Computed values

- 4-layer MoS2 with AbA BcB CaC BcB stacking, sites labeled bottom to top, uppercase for anions and lowercase for cations: optB86b-vdW (remark: not checked against measurements) lattice constant (fixed at the lone layer's) 3.161 Å, interlayer binding energy (per interface) 25.22 meV/Å², electrostatic potential step (vacuum above minus below) -59.4 mV, out-of-plane 2D polarization (positive upward) -0.526 pC/m
- a 3-layer stack of WSe2 in AbA CaC AbA stacking, sites lettered from the bottom, anions in capitals: optB86b-vdW (remark: not checked against measurements) lattice constant (fixed at the lone layer's) 3.297 Å, interlayer binding energy (per interface) 24.73 meV/Å², electrostatic potential step (vacuum above minus below) 0.0 mV, out-of-plane 2D polarization (positive upward) 0.000 pC/m
- 5-layer stack of WS2 in AbA BcB CaC BcB AbA stacking, sites labeled bottom to top, uppercase for anions and lowercase for cations: optB86b-vdW (remark: not checked against measurements) lattice constant (fixed at the lone layer's) 3.168 Å, interlayer binding energy (per interface) 25.10 meV/Å², electrostatic potential step (vacuum above minus below) 0.0 mV, out-of-plane 2D polarization (positive upward) 0.000 pC/m
- parallel-stacked bilayer BN sliding from the Ab Bc to the Ab Ca configuration, -1% in-plane biaxial strain, sites labeled bottom to top, uppercase for anions and lowercase for cations: DFT-LDA (remark: not checked against measurements) lattice constant (fixed at the lone layer's with this strain) 2.465 Å, change in the electrostatic potential step (vacuum above minus below) -286.4 mV, switchable 2D polarization (half the magnitude of the change in the vertical dipole per area) 1.268 pC/m, sliding barrier 4.43 meV per unit cell, sliding barrier per area 0.841 meV/Å², peak interlayer shear stress 295 MPa
- bilayer α-In2Se3 with oppositely polarized layers (tetrahedral sides inward) sliding from AcBbA BcCaB into AcBbA CaAbC registry, -2% in-plane biaxial strain, sites labeled bottom to top, uppercase for anions and lowercase for cations: rev-vdW-DF2 (remark: not checked against measurements; a layer's own planes slip at some shifts, so it may keep its form only by symmetry) lattice constant (fixed at the lone layer's with this strain) 3.976 Å, change in the electrostatic potential step (vacuum above minus below) 30.5 mV, switchable 2D polarization (half the magnitude of the change in the vertical dipole per area) 0.135 pC/m
- single-layer Ga2Se3 with an α-In2Se3-type structure, subjected to +4% biaxial strain, after structural optimization of a polar input geometry, tetracoordinate metal beneath hexacoordinate metal: r2SCAN+rVV10 (remark: not checked against measurements; another form is lower than the polar one) lattice constant 3.927 Å, thickness between its outer atomic planes 6.15 Å, height of the middle anion above the metals' mean 0.380 Å, out-of-plane 2D polarization (positive upward) -10.27 pC/m, electrostatic potential step (vacuum above minus below) -1.160 V, mean in-plane 2D stress (positive if tensile) 4.58 N/m